DFT results

| crystal | system | method | remark | result |
|---|---|---|---|---|
| pristine hexagonal La₂O₃(0001) | O atom (in C5H7O2; bonded to C, and to 2 La of the surface) of reacted acetylacetone (enol) (split into C5H7O2 (on La) and H (on O)), at a coverage of 0.83/nm² | r2SCAN ΔSCF on r2SCAN+rVV10 geometries | not checked against measurements; other products may be lower; a little less sure, as it converged slowly | O 1s XPS chemical shift from O bound to C in gas-phase acetylacetone (Hacac) -1.07 eV; final-state (screening) contribution to the O 1s core-level binding-energy shift relative to O bonded to C in gaseous Hacac -1.42 eV |
| amorphous InGaZnO₄ capped with amorphous Al₂O₃ | O atom (bonded to 1 Fe at 1.81 Å, 1 Al at 1.88 Å and 1 Ga at 2.08 Å; bonded to the added Fe; 0.7 Å into the amorphous InGaZnO4 from the interface) at Fe on Ga's site with added H (charge +1; spin moment 5 μB; 1.6 Å into the amorphous InGaZnO4 from the interface) in a stack | HSE06 ΔSCF | atoms' shifts narrowly missed their lab check; one small model of the interface; the mean of any spin-split line | core-level shift (CLS) of O 1s from its mean binding energy inside the pristine (defect-free) amorphous InGaZnO₄ -0.18 eV |